## PdIn (Pm-3m)
DFT-PBEsol results
e-ph coupling constant: 0.541
electronic mean free path ℓ at 300 K: 8.105 nm

## ordered In0.4Ga0.4Al0.2As (I-4m2, #119)
r2SCAN+SOC results
calculated energy band gap: 0.65 eV